CCHCCHCC/Ru(10-15); rev-vdW-DF2 (remark: this method missed its lab check); formation energy relative to CH4(g) and H2(g): 6.01 eV